Computed values

[HSE06 hybrid DFT] orthorhombic K2BiAs (No. 19): calculated band gap = 1.01 eV